Formula & Symmetry & Case & expt. & Method & Result \\
\hline
Mg$_3$V$_2$O$_8$ (magnesium orthovanadate) & Cmce, #64 & biaxial ε$_∥$ = +1%, (100) plane & unstrained Mg3V2O8 (Cmce): optical gap = 3.85 eV (fundamental absorption boundary, optical absorption) & HSE06 & theoretical E$_g$ 4.9 eV \\
HgGa2Se4 & P-42m & - & - & HSE06 & E$_f$ -0.6 eV/atom \\